Simulation summary

Q: What does rev-vdW-DF2 give for atomic fluorine incorporated interstitially just below the (111)-oriented Pd surface (weakest-bound of 6 F_ads per cell (10.1 nm⁻²) taken to its lowest-energy site with depth between 2.15 and 4.3 Å, the rest remaining F_ads) (remark: metastable, as a structure with a displaced host atom lies over 1 eV lower)?
A: The F vibrational frequency (lowest of three modes, frozen lattice) is 157 cm-1, the F vibrational frequency (second highest of three modes, frozen lattice) is 175 cm-1 and the largest of the three fluorine vibration frequencies in the rigid-lattice approximation is 514 cm-1.

Q: What does r2SCAN meta-GGA give for an excess fluorine atom in a-TaN (most stable position in a single cell, tantalum neighbors at 2.23, 2.31 and 2.33 Å) (remark: a most stable site has a host atom moved to another place, and a lower one may have been missed; a learned potential made the glass)?
A: The F vibrational frequency (frozen host, lowest of three modes) is 176 cm-1, the second-highest of the three vibrational frequencies of F in the frozen host is 237 cm-1 and the highest of the three local vibrational mode (LVM) frequencies of F in the frozen host is 350 cm-1.

Q: What does rev-vdW-DF2 give for subsurface interstitial F under the Sc-terminated ScSi(010) surface (axes c < a < b, the most weakly bound atom of an adsorbed layer of 10.3 F atoms/nm² (6 per cell), with the others left on the surface, most stable site 2.15 to 4.3 Å deep)?
A: The F vibrational frequency (lowest of three modes, frozen lattice) is 303 cm-1, the F vibrational frequency (second highest of three modes, frozen lattice) is 332 cm-1 and the largest of the three fluorine vibration frequencies in the rigid-lattice approximation is 358 cm-1.